ThHg2 (P63/mmc, hexagonal) / r²SCAN / ε″ (interband, 0.5 eV): 16 / ε″ (interband, 0.75 eV): 50 / ε″ (interband, 1 eV): 23 / ε″ (interband, 1.25 eV): 43 / ε″ (interband, 1.5 eV): 43 / ε″ (interband, 2 eV): 29
Sc3AuN (Pm-3m) / r²SCAN / 3d-projected electron count per Sc site in the occupied bands: 1.8 / EF-referenced center of mass of the occupied Sc 3d partial DOS: -2.14 eV / 5d-projected electron count per Au site in the occupied bands: 9.5 / EF-referenced center of mass of the occupied Au 5d partial DOS: -4.64 eV / 2p-projected electron count per N site in the occupied bands: 4.3 / EF-referenced center of mass of the occupied N 2p partial DOS: -4.28 eV